Formula; Symmetry; Theory; Result
ScAgCuAl; F-43m; PET-MAD-S 1.6 (machine-learned potential); "Hill-averaged shear modulus G_H 38.46 GPa; Young's modulus E in the Hill approximation 101.3 GPa; elastic stiffness constant C11 126.3 GPa; elastic stiffness constant C12 75.32 GPa; elastic stiffness constant C44 50.71 GPa; Poisson's ratio from the Hill-averaged bulk and shear moduli 0.317"
rhombohedral BBr2Ca2O3Rb; R32; PBEsol; "Hill-averaged shear modulus G_H 5.19 GPa; Young's modulus E in the Hill approximation 14.42 GPa; elastic stiffness constant C11 43.53 GPa; elastic stiffness constant C12 19.77 GPa; elastic stiffness constant C13 14.28 GPa"